With PBE, we obtain for cubic Mg<sub>4</sub>TeSe<sub>3</sub> [P-43m, cubic] a longitudinal speed of sound in a polycrystal of 4.318 km/s, a transverse speed of sound in a polycrystal of 2.131 km/s and an elastic Debye temperature of 232.8 K.